Calculated properties

Within DFT-HSE06, an oxygen divacancy in monoclinic zirconium(IV) oxide [No. 14] (charge -1, spin 1/2, on the O site with 4 Zr at a mean 2.21 Å and the O site with 4 Zr at a mean 2.21 Å, about Ci symmetry, nucleus: Zr with 5 O at 2.06 to 2.26 Å, with the most spin, mean of 2 alike) (remark: hardly checked against measurements for such a metal; much of the isotropic part may be the PAW potential's error; the isotropic part is numerically unsure by about 3 MHz; the orbital term is left out, and may be large; the isotropic part lacks core polarization) is found to have a ⁹¹Zr isotropic hyperfine coupling constant of 3.29 MHz.